Simulation summary

hexagonal diamond silicon, +3% biaxial strain in the (0001) plane
functional: DFT (PBEsol)
remark: doubtful: the gap is so narrow that the bands may be inverted
hole effective mass (harmonic mean over directions): 0.245 m0
measured: unstrained Si (Fd-3m): hole mass = 0.55 m_e (density-of-states)

ordered AlP0.8Sb0.1As0.1 [Pm]
functional: DFT-LDA
hole effective mass (harmonic mean over directions): 0.312 m0